DFT results

a supported 2-atom Re cluster on hydroxylated m-HfO2(-111) bearing 2.3 terminal and 2.3 bridging OH groups per square nanometre (putative ground state, reactive adsorption included) was studied in r2SCAN+rVV10 (remark: this method missed its lab check; it reacts with the surface, and a lower structure may well be missing), where its energy per atom relative to the bulk metal equals 4.18 eV and its binding energy per atom against free atoms (positive if bound) equals 3.78 eV.

a cluster of 6 palladium atoms on a silanized, (101)-oriented α-cristobalite SiO2 substrate with 2.4 trimethylsilyloxy and 2.4 OH groups per square nanometre (lowest total energy among the structures sampled, no cluster-surface reaction) was studied in rev-vdW-DF2 (remark: the same calculation in r2SCAN+rVV10 missed its lab check; may include a change of the surface itself; an atom lies within the surface), where its energy per atom relative to the bulk metal equals 1.76 eV and its binding energy per atom against free atoms (positive if bound) equals 2.27 eV.

Re_3/TiO2(110) (rutile, clean surface) (lowest total energy among the structures sampled, no cluster-surface reaction) was studied in PBEsol (remark: the same calculation in r2SCAN+rVV10 missed its lab check; depends on the slab's thickness), where its energy per atom relative to the bulk metal equals 3.26 eV and its binding energy per atom against free atoms (positive if bound) equals 5.53 eV.

Within r2SCAN+rVV10, Co_2/ML-MoTe2 (ML = monolayer) (lowest total energy among the structures sampled, no cluster-surface reaction) (remark: this method missed its lab check; an atom lies within the surface; a much lower form may have been missed; rests on an intact structure that is metastable against reacting with the surface; the flat form isn't level; the reference is hcp Co, though this method puts fcc lower) is found to have an energy per atom relative to the bulk metal of 1.85 eV.

Within rev-vdW-DF2, a 4-atom iridium nucleus on the clean monoclinic ZrO2(-111) surface (lowest total energy among the structures sampled, no cluster-surface reaction) (remark: the same calculation in r2SCAN+rVV10 missed its lab check) is found to have an energy per atom relative to the bulk metal of 2.55 eV and a binding energy per atom against free atoms (positive if bound) of 5.16 eV.

Within r2SCAN+rVV10, Pd2/Rh(111) (lowest total energy among the structures sampled, no cluster-surface reaction) (remark: this method missed its lab check; the slab's magnetism may be an artefact; this method wrongly makes the bulk metal magnetic) is found to have an energy per atom relative to the bulk metal of 0.58 eV.

a supported 2-atom Ru cluster on adsorbate-free C54-TiSi2(001) (putative ground state, reactive adsorption included) was studied in r2SCAN+rVV10 (remark: this method missed its lab check; it reacts with the surface, and a lower structure may well be missing; the thin slab distorts; the surface is metastable, as it has a lower form), where its energy per atom relative to the bulk metal equals -1.44 eV and its binding energy per atom against free atoms (positive if bound) equals 8.11 eV.

Nb5 cluster on freestanding monolayer MoS2 with one in 16 top S atoms missing (lowest total energy among the structures sampled, no cluster-surface reaction) was studied in rev-vdW-DF2 (remark: the same calculation in r2SCAN+rVV10 missed its lab check; rests on an intact structure that is metastable against reacting with the surface), where its energy per atom relative to the bulk metal equals 1.84 eV.